Task: estimate the r2SCAN+rVV10 result for the reaction Si-N + HBr → Si-Br + H-N of one molecule with one Si-N bond in Si4O5N2 in the amorphous state (TS, typical Si–N bond of 1.73 Å, attacked Si: 2 O, 2 N, leaving N: 3 Si at 107°, 129° to the bond) (remark: a learned potential made the glass; the highest of 2 saddles; the attacked bond doesn't fully break).
Answer: imaginary vibrational frequency with the remaining glass atoms frozen 603 cm-1, Si–N distance (attacked atom to leaving atom) 1.81 Å, interatomic distance from the attacked Si center to the Br of the reacting molecule 2.95 Å, Br(molecule)–H(transferred) distance 1.85 Å and distance between the leaving N and the transferred H 1.22 Å

Task: estimate the r2SCAN+rVV10 result for the reaction Ta-O + H2S → Ta-SH + H-O of one molecule with one Ta-O bond in Ta2O5 in the amorphous state (TS for attack on Ta with 6 O ligands, at one bond of length 1.84 Å selected for a low transition state, leaving O attached to 2 Ta at 141° relative to the bond) (remark: a learned potential made the glass; other bonds change too; the attacked bond doesn't fully break; a higher saddle may lie on the way).
Answer: imaginary vibrational frequency with the remaining glass atoms frozen 139 cm-1, Ta–O distance (attacked atom to leaving atom) 2.02 Å, interatomic distance from the attacked Ta center to the S of the reacting molecule 3.13 Å, S(molecule)–H(transferred) distance 2.23 Å and distance between the leaving O and the transferred H 0.99 Å

Q: What does r2SCAN+rVV10 give for the reaction Si-C + CH3OH → Si-OCH3 + H-C of one molecule with one Si-C bond in amorphous SiOCN with 11% H (modelled as Si40O40N18C10H14) (at one 1.84 Å bond picked as typical, with the attacked Si bonded to 1 O and 3 C, and the leaving C to 2 H and 2 Si at angles of 105°, 109° and 114° to the bond, at the transition state) (remark: the glass is a bond-switching model)?
A: The imaginary vibrational frequency with the remaining glass atoms frozen is 1121 cm-1, the Si–C distance (attacked atom to leaving atom) is 2.27 Å, the interatomic distance from the attacked Si center to the O of the reacting molecule is 1.86 Å, the O(molecule)–H(transferred) distance is 1.22 Å and the distance between the leaving C and the transferred H is 1.35 Å.